LiAc2CoO6 [I4/mmm, No. 139]; r2SCAN+U; mh (∥ ab): 2.6 mₑ; hole effective mass along the c axis: 3.0 mₑ
BaZrCl6 [C2/c]; r2SCAN+rVV10; hole effective mass at 20° from [101]: 4.4 mₑ; hole effective mass at 16° from [10−1]: 5.8 mₑ; b-axis hole mass mh,b: 16 mₑ
BaSrBr2F2 [P4mm]; r²SCAN; mh (∥ ab): 2.9 mₑ; hole effective mass along the c axis: 8.7 mₑ
C11H11NO5 [P-1, No. 2]; r2SCAN+rVV10; m*h (∥ [1−11]): 5.2 mₑ; hole effective mass at 22° from the normal to the bc plane: 22 mₑ; hole effective mass at 3° from [011]: 49 mₑ
CsAgPSe3 [P21/c]; r2SCAN+rVV10; b-axis hole mass mh,b: 0.75 mₑ; hole effective mass at 6° from the normal to the bc plane: 1.5 mₑ; mh at 6° to [001]: 2.6 mₑ
ZnSbF5 [Cc, No. 9]; r²SCAN; hole effective mass at 6° from [10−1]: 1.6 mₑ; hole effective mass at 3° from [101]: 5.2 mₑ; b-axis hole mass mh,b: 6.4 mₑ
LiTlSr2Br6 [R3, No. 146]; r2SCAN+rVV10; mh (∥ ab): 5.8 mₑ; hole effective mass along the c axis: 5.5 mₑ
Sr3B6O11(OH)2 [P-1, No. 2]; r²SCAN; mh* (4° from a): 5.0 mₑ; mh* (7° from b*): 10 mₑ
C26H26S2 [P-1, No. 2]; r2SCAN+rVV10; mh* (2° from a): 1.1 mₑ; mh* (2° from b*): 5.7 mₑ
Sr2YCu2AlO7 [Ima2]; r²SCAN; b-axis hole mass mh,b: 0.33 mₑ; hole effective mass along the c axis: 0.51 mₑ
strontium selenate [Cmcm, No. 63]; r²SCAN; a-axis hole effective mass: 2.6 mₑ; b-axis hole mass mh,b: 4.8 mₑ; hole effective mass along the c axis: 12 mₑ
NH4Fe(SO4)2·2H2O [P1]; r2SCAN+U+rVV10; hole effective mass at 3° from [1−1−1]: 4.4 mₑ; hole effective mass at 25° from the normal to the bc plane: 15 mₑ; hole effective mass at 16° from [1−11]: 37 mₑ
Lu5Ru2O12 [C2/m, No. 12]; r²SCAN; b-axis hole mass mh,b: 8.8 mₑ; a-axis hole effective mass: 9.5 mₑ
BaLaBr5 [C2/c, No. 15]; r2SCAN+rVV10; mh* (10° from a): 0.70 mₑ; m* of holes at 10° from the normal to (001): 1.4 mₑ; b-axis hole mass mh,b: 3.2 mₑ
C16H18N4O4 [P-1]; r2SCAN+rVV10; b-axis hole mass mh,b: 2.5 mₑ
Cu2C4N2H4SI2 [P-1, No. 2]; r2SCAN+rVV10; hole effective mass at 3° from [101]: 1.6 mₑ; hole effective mass at 12° from [1−1−1]: 4.1 mₑ; mh* (17° from b*): 13 mₑ
Sr2Si2Se5 [P21/c, No. 14]; r2SCAN+rVV10; hole effective mass at 4° from [10−1]: 0.67 mₑ; hole effective mass at 22° from [101]: 1.7 mₑ; b-axis hole mass mh,b: 9.4 mₑ
GdTbO2S [P3m1, No. 156]; r²SCAN; mh (∥ ab): 0.88 mₑ; hole effective mass along the c axis: 4.8 mₑ
HgAsBr [P21/m, No. 11]; r2SCAN+rVV10; mh at 6° to [001]: 0.32 mₑ; hole effective mass at 6° from the normal to the bc plane: 0.97 mₑ; b-axis hole mass mh,b: 2.5 mₑ
InGaSe3 [Cc, No. 9]; r2SCAN+rVV10; m* of holes at 2° from the normal to (001): 0.25 mₑ; mh* (2° from a): 2.2 mₑ; b-axis hole mass mh,b: 2.4 mₑ
LiLuCu2F8 [I422, No. 97]; r²SCAN; mh (∥ ab): 18 mₑ
Na2Sc2PaSe6 [C2/m, No. 12]; r2SCAN+rVV10; mh* (6° from a): 26 mₑ
CdSbO2Cl [P21/m, No. 11]; r²SCAN; hole effective mass at 2° from [10−1]: 1.2 mₑ; b-axis hole mass mh,b: 1.3 mₑ; hole effective mass at 10° from [101]: 2.8 mₑ
Na3Cr3GeO8 [R-3m, No. 166]; r2SCAN+U; mh (∥ ab): 4.5 mₑ; hole effective mass along the c axis: 10 mₑ
C7H8ClN3O4 [Cc]; r2SCAN+rVV10; a-axis hole effective mass: 1.5 mₑ
CrSb3(PO4)6 [R3, No. 146]; r2SCAN+U; mh (∥ ab): 37 mₑ
C12H9ClFNO3 [P-1]; r2SCAN+rVV10; a-axis hole effective mass: 5.3 mₑ
Al(TeO3)F [P21/c, No. 14]; r²SCAN; b-axis hole mass mh,b: 1.1 mₑ; hole effective mass at 25° from [10−1]: 1.9 mₑ; hole effective mass at 22° from [101]: 4.9 mₑ
FrBi(SO4)2 [R-3, No. 148]; r²SCAN; mh (∥ ab): 9.7 mₑ; hole effective mass along the c axis: 11 mₑ
SrRhAsO6 [P312, No. 149]; r²SCAN; mh (∥ ab): 1.3 mₑ; hole effective mass along the c axis: 46 mₑ
Cs3ReCl2F6 [C2/m, No. 12]; r²SCAN; m* of holes at 2° from the normal to (001): 17 mₑ
Sr4BiAsO [I4mm, No. 107]; r2SCAN+rVV10; mh (∥ ab): 0.31 mₑ; hole effective mass along the c axis: 12 mₑ